Computed values

| formula | space group | case | theory | result |
|---|---|---|---|---|
| GeSi3C3Sn | Amm2, no. 38 | B-for-C substitution (4-fold site), 1 out of 12 | hybrid DFT (HSE06) | D(E) averaged from about 0.4 eV below to about 0.4 eV above E_F 0.051 states/eV per atom |
| copper germanium sulfide | Imm2, no. 44 | - | r2SCAN+SOC | D(E) averaged from about 0.4 eV below to about 0.4 eV above E_F 0.110 states/eV per atom |
| Co2RhNiAgAl5 | Amm2 | - | SCAN | D(E) averaged from about 0.4 eV below to about 0.4 eV above E_F 0.380 states/eV per atom |
| NbZr4N4 | I4/m, no. 87 | - | DFT-PBEsol | D(E) averaged from about 0.4 eV below to about 0.4 eV above E_F 0.352 states/eV per atom |
| SnAuPd2 | P4/mmm, no. 123 | Ga-for-Sn substitution, 1 out of 8 | HSE03 | D(E) averaged from about 0.4 eV below to about 0.4 eV above E_F 0.402 states/eV per atom |
| Cu2Au10Ca | P-1, no. 2 | - | DFT (LDA) | D(E) averaged from about 0.4 eV below to about 0.4 eV above E_F 0.276 states/eV per atom |
| Mo13Ti3 | Amm2, no. 38 | neutral Mo-on-Ti antisite (next to 11 Mo and 3 Ti), simulation box of 32 atoms | DFT (r2SCAN) | D(E) averaged from about 0.4 eV below to about 0.4 eV above E_F 0.569 states/eV per atom |
| CrFeRh4Ga2 | P4/mmm | Pd substituting for Rh, 1 in 16 | DFT-PBEsol | D(E) averaged from about 0.4 eV below to about 0.4 eV above E_F 0.876 states/eV per atom; electron spin polarization in an energy window around E_F 0.39 %; M_tot per cell 29.61 Bohr magnetons; max. atomic spin moment m_s 3.212 Bohr magnetons |
| PtFe2 | Fd-3m, no. 227 | - | MS-PBEl | D(E) averaged from about 0.4 eV below to about 0.4 eV above E_F 0.574 states/eV per atom; electron spin polarization in an energy window around E_F -26.05 %; max. atomic spin moment m_s 2.771 Bohr magnetons |
| IST | C2/m, no. 12 | Se-for-Te substitution, 1 out of 10 | SOGGA11 | D(E) averaged from about 0.4 eV below to about 0.4 eV above E_F 0.292 states/eV per atom |
| PdLaMg | P-62m, no. 189 | neutral Mg-on-La antisite, simulation box of 27 atoms | hybrid DFT (HSE06) | D(E) averaged from about 0.4 eV below to about 0.4 eV above E_F 0.601 states/eV per atom |
| ZnRh2Hf | Fm-3m, no. 225 | neutral H interstitial defect, simulation box of 32 atoms | r2SCAN+SOC | D(E) averaged from about 0.4 eV below to about 0.4 eV above E_F 0.315 states/eV per atom |
| CoPtO4 | I41md | Fe substituting for Co, 1 in 4 | mBEEF | D(E) averaged from about 0.4 eV below to about 0.4 eV above E_F 0.457 states/eV per atom; electron spin polarization in an energy window around E_F -20.01 %; M_tot per cell 8.371 Bohr magnetons; max. atomic spin moment m_s 3.785 Bohr magnetons |
| Ti2Eu2O5 | P4/mmm, no. 123 | - | DFT-PBEsol | D(E) averaged from about 0.4 eV below to about 0.4 eV above E_F 1.583 states/eV per atom; electron spin polarization in an energy window around E_F 81.78 %; max. atomic spin moment m_s 6.753 Bohr magnetons |
| C15 Ir2U | - | - | DFT (LDA) | D(E) averaged from about 0.4 eV below to about 0.4 eV above E_F 1.839 states/eV per atom; electron spin polarization in an energy window around E_F 23.35 %; max. atomic spin moment m_s 0.775 Bohr magnetons |
| W3HfN2 | P4mm, no. 99 | - | optPBE-vdW | D(E) averaged from about 0.4 eV below to about 0.4 eV above E_F 0.321 states/eV per atom |
| Hf5Pd | P2/m | - | MVS | D(E) averaged from about 0.4 eV below to about 0.4 eV above E_F 1.029 states/eV per atom |
| Al2WV3C2 | P3m1, no. 156 | neutral vanadium-on-Al antisite (next to 6 Al, 3 V and 3 W), simulation box of 32 atoms | hybrid DFT (HSE06) | D(E) averaged from about 0.4 eV below to about 0.4 eV above E_F 0.428 states/eV per atom |
| Co2Rh3La2B4 | Fmmm, no. 69 | neutral Rh-on-La antisite, simulation box of 33 atoms | r2SCAN+rVV10 | D(E) averaged from about 0.4 eV below to about 0.4 eV above E_F 0.324 states/eV per atom |
| Mo2TaZrS8 | P-6m2, no. 187 | neutral Mo vacancy, simulation box of 36 atoms | rMS-RPBEl | D(E) averaged from about 0.4 eV below to about 0.4 eV above E_F 0.319 states/eV per atom |
| Sn2V5Ti | P-4m2, no. 115 | neutral Sn vacancy, simulation box of 32 atoms | hybrid DFT (HSE06) | D(E) averaged from about 0.4 eV below to about 0.4 eV above E_F 0.709 states/eV per atom |
| Al2VTi | P4/mmm, no. 123 | neutral vanadium vacancy, simulation box of 36 atoms | r2SCAN+D3(BJ) | D(E) averaged from about 0.4 eV below to about 0.4 eV above E_F 0.686 states/eV per atom |
| InRuZr6 | R-3, no. 148 | neutral In vacancy, simulation box of 32 atoms | HISS | D(E) averaged from about 0.4 eV below to about 0.4 eV above E_F 0.698 states/eV per atom |
| Zn3PtRhIrY3 | P3, no. 143 | Ag-for-Rh substitution, 1 out of 6 | r2SCAN+rVV10 | D(E) averaged from about 0.4 eV below to about 0.4 eV above E_F 0.532 states/eV per atom |